Computed values

## Pt7Ni2 (P-31m), +2.4% biaxial strain in the (11-20) plane
DFT-PBEsol results
density of states within about 0.2 eV of the Fermi level: 1.609 states/eV per atom
spin polarisation near the Fermi level: -42.28 %
largest spin moment on one atom: 0.900 μB
energy relative to the unstrained cell: 19.40 meV/atom
mean in-plane stress, positive in tension: 8.778 GPa

## SrCu3Si2 (P6/mmm)
DFT-r2SCAN results
density of states within about 0.2 eV of the Fermi level: 0.357 states/eV per atom
Drude plasma energy (mean over directions): 5.744 eV
Drude plasma energy (in the basal plane): 5.322 eV
Drude plasma energy (along c): 6.506 eV
resistivity times mean free path, ρλ (mean over directions): 11.51 10⁻¹⁶ Ω m²
resistivity times mean free path, ρλ (in the basal plane): 12.58 10⁻¹⁶ Ω m²